When Al₂CuMn (P4/mmm, No. 123) is calculated with r2SCAN meta-GGA, the net magnetization is 0.69 μB per atom.